DFT results

| compound | system | theory | remark | infrared intensity (per cell, summed over both in-plane directions) [km/mol] |
|---|---|---|---|---|
| α-cristobalite SiO2(101) with 4.9 single silanols per nm² | band of the Si-O stretch of O bonded to In and Si (one mode per cell) at the reacting site after the step In-O-H* + HfCl4 → In-O-HfCl3* + HCl (earlier: InMe3 binds at O-H and loses Me as CH4, then H2O replaces the grafted group's Me with OH, releasing CH4 (twice)), 1.6 nm² cell | DFT (PBEsol) | not checked against measurements; another conformer than in r2SCAN+rVV10; the product may have lower forms; rough, from few k-points | 110 |